Y2Co3AlGe4 (No. 115), Ge_Co (q = 0) center (5-fold site), calculated in a cell of 30 atoms
functional: PBEsol
density of states within about 0.4 eV of the Fermi level: 0.551 states/eV per atom
net spin moment of the cell: 0.000 μB
largest spin moment on one atom: 0.000 μB

Sc4AsBi3 (No. 65)
functional: r2SCAN
density of states within about 0.4 eV of the Fermi level: 0.196 states/eV per atom

MgZr3Co4 (No. 12)
functional: r2SCAN
density of states within about 0.4 eV of the Fermi level: 0.445 states/eV per atom
spin polarisation near the Fermi level: 32.96 %
largest spin moment on one atom: 1.260 μB

Ca2YPt9 (C2/m), Sr substituting for Ca, 1 in 6
functional: PBEsol
density of states within about 0.4 eV of the Fermi level: 0.625 states/eV per atom

Ta5Nb2MoC8 (No. 12)
functional: HSE06
density of states within about 0.4 eV of the Fermi level: 0.274 states/eV per atom

WRu2Pt (No. 123), Ru_Pt (q = 0) center, calculated in a cell of 32 atoms
functional: LDA (VWN)
density of states within about 0.4 eV of the Fermi level: 0.638 states/eV per atom

PtTe2 (Pnma)
functional: PBEsol
density of states within about 0.4 eV of the Fermi level: 0.407 states/eV per atom

Mo3VSe8 (No. 25)
functional: HSE06
remark: doubtful: the cells may be in different spin or electronic states, so their differences needn't come from the stated change
density of states within about 0.4 eV of the Fermi level: 0.236 states/eV per atom

Ti2NbAl9 (No. 12), Sn_Al center (site 2 of 5), sublattice concentration 1/27
functional: LDA
density of states within about 0.4 eV of the Fermi level: 0.344 states/eV per atom

YNiCuZn (R3m)
functional: TM
density of states within about 0.4 eV of the Fermi level: 0.587 states/eV per atom

Ir3B2 (Fdd2), neutral B vacancy, 30-atom cell
functional: PBEsol
density of states within about 0.4 eV of the Fermi level: 0.668 states/eV per atom

TaRu2RhAl2 (No. 99)
functional: r2SCAN+SOC
density of states within about 0.4 eV of the Fermi level: 0.535 states/eV per atom

MnPtNi2N (No. 123), Cu_Mn center, sublattice concentration 1/8
functional: BEEF-vdW
density of states within about 0.4 eV of the Fermi level: 0.996 states/eV per atom
spin polarisation near the Fermi level: -1.06 %
net spin moment of the cell: 3.437 μB
largest spin moment on one atom: 3.215 μB

Pt3NiSe8 (R-3m)
functional: vdW-DF3-opt2
density of states within about 0.4 eV of the Fermi level: 0.257 states/eV per atom

Ca2Pt4CuSi3 (No. 115), Cu_Si (q = 0) center (4-fold site), calculated in a cell of 30 atoms
functional: HISS
density of states within about 0.4 eV of the Fermi level: 0.359 states/eV per atom

Sn4As3S (Cmmm)
functional: r2SCAN
remark: doubtful: the cell's symmetry or starting geometry may have kept it from a lower structure
density of states within about 0.4 eV of the Fermi level: 0.397 states/eV per atom

CaAg2TeSe4 (No. 74)
functional: LDA
density of states within about 0.4 eV of the Fermi level: 0.443 states/eV per atom

FeAlGe (P42/mmc), Cu substituting for Fe, 1 in 8
functional: HSE06
density of states within about 0.4 eV of the Fermi level: 0.334 states/eV per atom

Hg2PoTe (No. 123)
functional: OFR2
density of states within about 0.4 eV of the Fermi level: 0.534 states/eV per atom
energy of mixing from HgPo and HgTe in the Fm-3m structure: 5.326 meV/atom

hexagonal yttrium disilicide, Gd_Y center, sublattice concentration 1/8
functional: HSE06
density of states within about 0.4 eV of the Fermi level: 0.462 states/eV per atom
spin polarisation near the Fermi level: 0.15 %
net spin moment of the cell: 7.097 μB
largest spin moment on one atom: 7.138 μB

Ti3V3C5N (No. 123), Va_V (q = 0) center (next to 6 C), calculated in a cell of 48 atoms
functional: r2SCAN+D3(BJ)-ATM
remark: doubtful
density of states within about 0.4 eV of the Fermi level: 0.385 states/eV per atom
spin polarisation near the Fermi level: 12.44 %
net spin moment of the cell: 2.166 μB
largest spin moment on one atom: 1.002 μB

Ca8As5P (No. 82), v_Ca (q = 0) center (site 1 of 2), calculated in a cell of 28 atoms
functional: WC
density of states within about 0.4 eV of the Fermi level: 0.495 states/eV per atom

Ti2W2C3 (No. 160), Nb_Ti center (3-fold site), sublattice concentration 1/8
functional: vdW-DF3-opt1
density of states within about 0.4 eV of the Fermi level: 0.430 states/eV per atom

TaNb2C3 (No. 12), P_C center (site 1 of 2), sublattice concentration 1/18
functional: HISS
density of states within about 0.4 eV of the Fermi level: 0.263 states/eV per atom

CoTeS2 (No. 166)
functional: HSE06
density of states within about 0.4 eV of the Fermi level: 0.230 states/eV per atom

BaCaLa (P4/nmm), neutral Ca-on-La antisite, 24-atom cell
functional: r2SCAN+SOC
density of states within about 0.4 eV of the Fermi level: 1.457 states/eV per atom

Nb4Co2Ag (No. 65)
functional: r2SCAN
density of states within about 0.4 eV of the Fermi level: 0.959 states/eV per atom
energy of mixing from Nb4Co3 and Nb4Ag3 in the P6/mmm structure: 71.90 meV/atom

Y3CuO (No. 63)
functional: r2SCAN+rVV10
density of states within about 0.4 eV of the Fermi level: 0.731 states/eV per atom

Co7PdMn4Ga4 (No. 38), pair arrangement: intermediate
functional: PBEsol
density of states within about 0.4 eV of the Fermi level: 0.591 states/eV per atom
spin polarisation near the Fermi level: 54.93 %
net spin moment of the cell: 34.48 μB
largest spin moment on one atom: 2.907 μB
interaction energy of the pair (negative for attraction): -0.035 eV

SrPdP (P213), In substituting for Pd, 1 in 8
functional: SCAN+rVV10
density of states within about 0.4 eV of the Fermi level: 0.380 states/eV per atom

Ti4AlC2O (No. 38)
functional: HSEsol
density of states within about 0.4 eV of the Fermi level: 0.274 states/eV per atom

Ag2SnBiTe4 (No. 10), Ag_Sn (q = 0) center, calculated in a cell of 32 atoms
functional: HISS
density of states within about 0.4 eV of the Fermi level: 0.265 states/eV per atom